First-principles data

formula  case  method  remark  result
the reaction RuCl2(CO)3* → RuCl2(CO)2* + CO* on Ru(0001) precovered with 11.8 Si per nm²  1.02 nm² cell  harmonic transition-state theory on optB88-vdW//rev-vdW-DF2  the same calculation in rev-vdW-DF2 missed its lab check on clean surfaces' barriers; the layer has a lower arrangement that the search missed; the barrier may be too high, as the path starts above the reactants' lowest state; the surface itself rearranges; the layer rearranges into a lower form than its reference; may be too fast, as any rise to the separated fragments isn't counted  log10 of the reactive sticking coefficient at 300 °C 0.0
reaction MoH2(EtCp)2* → MoH(EtCp)2* + H* on Mo(110) precovered with 1.7 (EtCp) per nm²  slab area 1.75 × 10⁻¹⁴ cm² per cell  harmonic transition-state theory on RPBE//rev-vdW-DF2  may be too fast, as any rise to the separated fragments isn't counted  log₁₀ of the reaction probability per gas-surface collision at 300 °C, without blocking by the layer -2.2
breakup of surface-bound IrCl(CO)₃ into adsorbed IrCl(CO)₂ and CO fragments on the (111) face of iridium already carrying 5.8 NH per square nanometer  slab area 1.03 × 10⁻¹⁴ cm² per cell  harmonic transition-state theory on RPBE//rev-vdW-DF2  the layer rearranges into a higher form than its reference, and a lower one may exist; may be too fast, as any rise to the separated fragments isn't counted  log₁₀ of the reaction probability per gas-surface collision at 300 °C, without blocking by the layer -2.8
hydrogen loss from adsorbed N₂H₄ (N₂H₄* → NH₂NH* + H*) on the Rh(111) slab carrying 1.9 preadsorbed C5H4Me groups per nm²  slab area 1.57 × 10⁻¹⁴ cm² per cell  harmonic transition-state theory on RPBE//rev-vdW-DF2  any barrier to entering the layer is left out  log₁₀ of the reaction probability per gas-surface collision at 300 °C, without blocking by the layer -9.8